First-principles data

| Crystal | Space group | System | Theory | Remark | Result |
|---|---|---|---|---|---|
| In-P bond breaking by acid hydrolysis (H3O⁺, aqueous) in the In(OH)2(H2O)-PH2 cluster model of InP | - | hydrolysis reaction, 6 additional explicit waters, etchant concentration 1 mol/L | r2SCAN-D4/SMD//B3LYP-D4 | this method missed its lab check; no saddle was found, so a constrained structure stands in for it; includes the metal's uptake of water; the metal may hold too few waters | Gibbs energy of the second transition state relative to the separated reactants (In-P breaks, 25 °C) -13.9 kJ/mol |
| pristine Pt(111) | - | ordered monolayer of the phosphonic acid C4H11O3P (R-PO(OH)2 → RPO3H* + ½ H2, R = butyl), grafting density 5 molecules/nm², 1 per simulation cell | r2SCAN+rVV10 on rev-vdW-DF2 geometries | not checked against measurements; includes a rearrangement of the surface | reaction energy per molecule (from the uncoated surface and the gas, negative if favourable) -1.31 eV |
| gas-phase proton-transfer reaction MoCl4 + CH3SH → Mo(CH3S)Cl3 + HCl | - | - | transition-state theory with Eckart tunneling on ωB97M-V//ωB97X-D3(BJ) | this method missed its lab check on rates | log10 of the reaction probability per collision (100 °C, high-pressure limit) -8.5; log10 of the reaction probability per collision (200 °C, high-pressure limit) -7.7; log10 of the reaction probability per collision (300 °C, high-pressure limit) -7.1; log10 of the reaction probability per collision (400 °C, high-pressure limit) -6.7 |
| IGZO | P2/m | indium vacancy next to aluminum at the zinc position, cation-ordered structure, In site coordinated by 6 O, average distance 2.19 Å, total magnetic moment 1 μB for q = -1 and 0 μB for q = -2 | r2SCAN meta-GGA | such barriers missed their lab check, and real ones can be far lower | classical capture barrier from the configuration-coordinate curves (electron capture at charge -1) 0.16 eV |
| hydroxylated monoclinic HfO2(-111), with 2.3 terminal OH and 2.3 bridging OH per nm² | - | N atom (in C12H30N4W; bonded to C and W, and to Hf of the surface) of reacted W(NtBu)2(NMe2)2 (turned into C12H31N4OW (with OH from the slab, on Hf and O)), coverage 0.57 per nm² | r2SCAN+rVV10 | other products may be lower | bond length N-C 1.51 Å; bond length N-W 1.89 Å; bond length N-Hf (to the surface) 2.38 Å; height above the adsorbate-free surface's top heavy atom 0.9 Å |
| rearranged bare C54-TiSi2(001) carrying 11.5 adsorbed O per nm² | - | reaction H2O(g) → O(surface) + H2(g), 1.57 nm² slab cell | rev-vdW-DF2//r2SCAN+rVV10 | not checked against measurements; a rebuilt layer, which a real surface needn't reach; r2SCAN+rVV10's magnetism here may be an artefact | mean reaction energy (from zero up to this coverage) -1.62 eV |
| hexafluorobutadiene adsorbed on fluorinated bixbyite Y2O3(111), with 3.1 bridging F per nm² | - | coverage 0.52 per nm², intact | ωB97M-V//r2SCAN+rVV10 | not checked against measurements; at best metastable, as a reacted form is lower in r2SCAN+rVV10 | adsorption energy (negative if bound) -2.35 eV |
| a single Ta adatom on Ru(10-10) | - | - | transition-state theory on PBEsol | the same calculation in r2SCAN+rVV10 missed its lab check on barriers | rate per path of hopping in the second easiest direction (25 °C) 1.6e-12 s⁻¹; rate per path of hopping in the second easiest direction (100 °C) 1e-07 s⁻¹; rate per path of hopping in the second easiest direction (250 °C) 0.032 s⁻¹; rate per path of hopping in the second easiest direction (400 °C) 34 s⁻¹ |
| Sr-substituted polar orthorhombic HfO2 with Sr on 6.25% of cation sites and 3.12% of the O sites vacant to compensate it | - | (001) epitaxial film, biaxial strain of +2%, alloy modelled by one Hf30Sr2O62 SQS, spatially uniform switching by oxygen transit through the metal planes, via Pbcm | r2SCAN meta-GGA | not checked against measurements | switching barrier 161.4 meV per formula unit; energy of the reversed state relative to the start, with the dopants left in place 0.0 meV per formula unit; spontaneous polarization (half the charge switched along c) 68.4 μC/cm² |
| 0.5 ML O(3-fold hollow)/Mo(110)-(2×1) | - | C atom (in C6H14N; bonded to H, N and 2 C; C-N 1.50 Å, C-C 1.53 Å) of the adsorbed product of the step SiH3(NiPr2) → SiH3* + NiPr2*, surface coverage 0.89 nm⁻² | r2SCAN on r2SCAN+rVV10 geometries | the product may have lower forms | Bader charge of C (ground state) 0.33 e; Bader charge of C (with the core hole, counting its charge) -0.72 e; adsorbate's gain of Bader electrons with the core hole (which overstates the charge transfer) 0.48 |
| substitutional C on the Si site near the SiO2/4H-SiC(11-20) interface | - | a-SiO2 side, 2.1 Å from interface 2, site with 4 O nearest neighbors | TASK | one site in one model; includes a wider rearrangement of the stack; its rebonding leaves an atom further out short of a bond; involves a charge that breaks a bond of the interface's own; not converged with the cell's size; its depth differs with its charge; the same calculation in HSE06 missed its lab check | effective correlation energy U (charge -1) 1.43 eV |
| Ti2AlC | P63/mmc | tin at the aluminum position | RPBE on r2SCAN geometries | not checked against measurements | solution energy (against bulk Sn and bulk Al) -0.44 eV |
| an adlayer of CN on Al-terminated Ni2Al3(10-11) | - | 1.21 nm² cell | rev-vdW-DF2 | the surface itself rearranges; may be far too high, as forms that rebuild the surface were set aside | work function (10.8 per nm²) 7.14 eV |
| interstitial O near the interface of amorphous Al2O3 on amorphous InGaZnO4 | - | 3.0 Å into the amorphous InGaZnO4 from interface 2, bonded to 1 In + 1 O + 1 Zn at charge 0, bonded to 1 Al + 2 In + 1 Zn at charge -2 | HSE06 hybrid DFT | one site in one model; a metastable level; includes a wider rearrangement of the stack; not converged with the cell's size; its depth differs with its charge; this method missed its lab check | transition level above valence band of amorphous InGaZnO4 (-1/-2) 1.09 eV; transition level below conduction band of amorphous InGaZnO4 (-1/-2) 1.54 eV; transition level above valence band of amorphous Al2O3 (-1/-2) 0.99 eV; transition level below conduction band of amorphous Al2O3 (-1/-2) 4.45 eV |
| reactant complex of the gas-phase abstraction Ir(Me-amd)(CO)2 + O → Ir(CH3NC(CH3)NCH2)(CO)2 + OH | - | triplet; Me-amd: N,N'-dimethylacetamidinate | PBE0-D3(BJ)//ωB97X-D3(BJ) | not checked against measurements | enthalpy at 298 K relative to the separated reactants -113.5 kJ/mol |
| Al(CH3)Cl2 on η2-CuAl(001) with mixed Al/Cu termination (cell axes ordered b < c < a) | - | - | rev-vdW-DF2 | this method missed its lab check on binding energies | harmonic free energy of adsorption at 10 Pa (200 °C) -0.72 eV; harmonic free energy of adsorption at 10 Pa (300 °C) -0.46 eV; harmonic free energy of adsorption at 10 Pa (400 °C) -0.20 eV |
| Si2N2O | Cmc21 | Co on Si's site, charge -2, spin 3/2, about C1 symmetry, nucleus: N with 2 Si at 1.65 Å and 1 Co at 1.96 Å, 1.96 Å from the atom with the most spin, the lower in isotropic coupling's size of 2 such | r2SCAN on HSE06 geometries | - | net spin on the atom (in its Voronoi cell) 0.073 electrons |
| insertion SnCl2(g) + SiHCl(g) → Sn(SiHCl2)Cl(g) | - | - | ωB97X-D3(BJ) | - | reaction entropy at 298 K and 1 bar -159.6 J/(mol K); zero-point contribution to the reaction enthalpy 10.2 kJ/mol |
| the gas-phase ligand exchange Sb(N(CH3)2)3 + Si2H6 → SbH(N(CH3)2)2 + CH3N(CH3)SiH2SiH3 | - | - | PW6B95-D3(BJ)//ωB97X-D3(BJ) | not checked against measurements | reaction enthalpy at 298 K -24.5 kJ/mol |
| gallium(III) oxide | R-3c | (0001) face, corundum structure, 17.9 Å thick slab, Ga-terminated on both sides, relaxed (1×1) surface cell, cleaved between atomic planes 0.60 Å apart, O atom 2.34 Å below the topmost atom | r2SCAN meta-GGA | - | outward displacement from the bulk site 0.02 Å; lateral displacement from the bulk site 0.03 Å; Bader charge -1.34 e; shortest O-Ga distance 1.937 Å |
| initial complex formed between RuO(OH)F3 and H2O in the gas phase before protolytic cleavage to RuO(OH)2F2 and HF | - | singlet state | PBE0-D3(BJ)//ωB97X-D3(BJ) (ωB97X-V for some structures) | not checked against measurements | enthalpy at 298 K relative to the separated reactants -33.9 kJ/mol |
| In2O3 with an amorphous structure | - | O atom (bonded to 3 In; 3.79 Å from the defect) at interstitial H (charge -1; as a hydroxyl; nearest metals In at 2.5 Å, In at 2.6 Å, In at 2.8 Å, In at 2.8 Å and In at 3.0 Å) | r2SCAN meta-GGA | not checked against measurements; a learned potential made the glass; it may ionize in a larger cell; metals trap two of the electrons, and in HSE06 such forms are almost never as stable as charge +1; includes a lasting rearrangement of the glass; without the cell's charged background, about 0.2 eV higher per unit of positive charge; with the core hole its sign may differ | initial-state O 1s binding-energy shift (relative to its element's mean in the defect-free film) -0.41 eV; initial-state O 1s binding-energy shift (relative to the same atom without the defect) 0.18 eV |
| amorphous Ga-Zn oxide (Ga:Zn = 1:2) | - | O atom (bonded to 1 Ga and 3 Zn; 3.97 Å from the defect) at an O vacancy (charge 0; the missing O was bonded to 1 Ga and 3 Zn; nearest metals Zn at 1.4 Å, Ga at 1.7 Å, Zn at 1.9 Å, Zn at 2.4 Å and Zn at 3.4 Å) | LAK on r2SCAN geometries | such values missed their lab check; a learned potential made the glass | quadrupole coupling C_Q of ¹⁷O 2.61 MHz |
| gas-phase dissociation CoCp(CO)(thf) → Co(CO)(thf) + Cp | - | thf: tetrahydrofuran | r2SCAN-D4//ωB97X-D3(BJ) | not checked against measurements; a ground state's spin is unsure | bond dissociation energy at 0 K 2.88 eV |